DFT results

- C16H12MnN2O4(112) surface (space group No. 2), H (out of CH) termination above O (out of OH2), N, half a layer of C, H, 2 H (out of OH2), C (out of CH) and C: r2SCAN+rVV10 μ_loc (topmost Mn atoms) 4.04 μ_B
- ErNi4Au(110) surface (space group No. 216), half a layer of Ni termination above ErNi2Au: DFT-r2SCAN (remark: 4f moments left out) μ_loc (topmost Ni atoms) 0.63 μ_B
- CH3CoNa3O7P2(100) surface (space group No. 11), O (out of PO) termination above 2 H, C, P (out of PO) and Na: r2SCAN+rVV10 μ_loc (topmost Co atoms) 2.53 μ_B
- FeGa5(101) surface (space group No. 140), half a layer of Ga termination above Ga: DFT-r2SCAN μ_loc (topmost Fe atoms) 2.41 μ_B
- ScCo3C(110) surface (space group No. 221), half a layer of Co termination above ScCoC: DFT-r2SCAN μ_loc (topmost Co atoms) 1.55 μ_B
- Rb3W2Cl9(10-10) surface (space group No. 194), half a layer of RbCl termination above 2 Cl: r2SCAN+U+rVV10 μ_loc (topmost W atoms) 1.76 μ_B
- ZrCuSiAs-type LaMnAsO(100) surface, LaMnAsO termination above LaMnAsO: DFT-r2SCAN μ_loc (topmost Mn atoms) 3.96 μ_B
- CaFeO2Cl(10-1) surface (space group No. 12), Cl termination above FeO2: r2SCAN+U μ_loc (topmost Fe atoms) 3.66 μ_B
- SmCrS3 (space group Pnma), (100) surface, ending in S over Sm: DFT-r2SCAN (remark: 4f moments left out) μ_loc (topmost Cr atoms) 2.76 μ_B
- CrAsS4 (space group C2/m), (31-3) surface, ending in S (out of CrAsS4) over CrAsS3 (out of CrAsS4) and CrAsS4: r2SCAN+rVV10 μ_loc (topmost Cr atoms) 0.83 μ_B
- hexagonal gadolinium sesquioxide(10-11) surface (space group No. 164), half a layer of O termination above Gd: DFT-r2SCAN μ_loc (topmost Gd atoms) 6.82 μ_B
- wolframite-type manganese tungsten oxide(011) surface, O termination above Mn: r2SCAN+U μ_loc (topmost Mn atoms) 4.05 μ_B
- CaVO3(010) surface (space group No. 2), O termination above Ca: r2SCAN+U μ_loc (topmost V atoms) 0.71 μ_B
- CsAgF3(101) surface (space group No. 140), half a layer of CsF termination above F: DFT-r2SCAN μ_loc (topmost Ag atoms) 0.27 μ_B
- Ba2CoSi2O7 (space group C2/c), (110) surface, ending in O over O and Si: r2SCAN+U μ_loc (topmost Co atoms) 2.50 μ_B
- FeNb4S8(0001) surface (space group No. 194), half a layer of Fe termination above 4 S: DFT-r2SCAN μ_loc (topmost Fe atoms) 2.99 μ_B
- Sc3Mg2(101) surface (space group No. 123), ScMg termination above ScMg and 2 Sc: DFT-r2SCAN μ_loc (topmost Sc atoms) 0.28 μ_B
- Y2CoRu3 (space group R-3m), (0001) surface, ending in half a plane of Co over Y: DFT-r2SCAN μ_loc (topmost Co atoms) 1.77 μ_B
- AlTiW2O8(100) surface (space group No. 2), 3 O termination above O: r2SCAN+U μ_loc (topmost W atoms) 0.34 μ_B
- Na2VO(P2O7) (space group P21/c), (010) surface, ending in Na over O and O: r2SCAN+U μ_loc (topmost V atoms) 0.73 μ_B
- Mn3CoAl4(104) surface (space group No. 123), Mn3CoAl4 termination above Mn3CoAl4: DFT-r2SCAN μ_loc (topmost Mn atoms) 3.68 μ_B, μ_loc (topmost Co atoms) 1.04 μ_B
- FeCo2B(100) surface (space group No. 62), Fe termination above B: DFT-r2SCAN μ_loc (topmost Fe atoms) 3.04 μ_B, μ_loc (topmost Co atoms) 1.82 μ_B
- CeTeCl(100) surface (space group No. 62), Te termination above Cl: r2SCAN+rVV10 μ_loc (topmost Ce atoms) 1.03 μ_B
- GeV4Se8(001) surface (space group No. 119), 4 Se termination above 2 V: DFT-r2SCAN μ_loc (topmost V atoms) 1.66 μ_B
- U3Si2C2(101) surface (space group No. 139), half a layer of U termination above U and C: DFT-r2SCAN μ_loc (topmost U atoms) 2.54 μ_B
- Ce2NCl3 (space group Ibam), (011) surface, ending in Ce over Cl: r2SCAN+U μ_loc (topmost Ce atoms) 0.91 μ_B
- Ir2NiSi(101) surface (space group No. 140), Ir termination above NiSi: DFT-r2SCAN μ_loc (topmost Ni atoms) 0.26 μ_B
- Ni2V2O7 (space group C2/m), (110) surface, ending in O over O and Ni: r2SCAN+U μ_loc (topmost Ni atoms) 1.66 μ_B
- AgV(SO4)2(10-14) surface (space group No. 148), O termination above O and O: r2SCAN+U μ_loc (topmost V atoms) 1.53 μ_B
- Sc2Cr3Si4(110) surface (space group No. 92), Sc4CrSi4 termination above 2 Si: DFT-r2SCAN μ_loc (topmost Cr atoms) 3.13 μ_B
- YMg2Co(010) surface (space group No. 2), Mg termination above MgCo: DFT-r2SCAN μ_loc (topmost Co atoms) 1.47 μ_B
- hexagonal iron monogermanide(10-11) surface (space group No. 191), half a layer of Fe termination above Ge: DFT-r2SCAN μ_loc (topmost Fe atoms) 2.79 μ_B